Calculated properties

harmonic transition-state theory on RPBE//rev-vdW-DF2 run on the reaction Al(acac)I* → Al(acac)* + I* on Al-terminated NiAl(100), acac: acetylacetonate (remark: close to its periodic image, so may depend on the cell's size) finished: log10 of the forward rate constant in s⁻¹ (200 °C) = 6.1, log10 of the forward rate constant in s⁻¹ (300 °C) = 7.3, log10 of the forward rate constant in s⁻¹ (400 °C) = 8.2, log10 of the backward rate constant in s⁻¹ (300 °C, per site at unit coverages) = 8.7
harmonic transition-state theory on rev-vdW-DF2 run on H2(ads) + Br(ads) → HBr(ads) + H(ads) on Si-terminated Mo5Si3(110) (remark: this method missed its lab check on barriers; DFT didn't follow the whole path) finished: log10 of the forward rate constant in s⁻¹ (200 °C, per site at unit coverages) = -5.9, log10 of the forward rate constant in s⁻¹ (300 °C, per site at unit coverages) = -3.2, log10 of the forward rate constant in s⁻¹ (400 °C, per site at unit coverages) = -1.4, log10 of the backward rate constant in s⁻¹ (300 °C, per site at unit coverages) = 7.7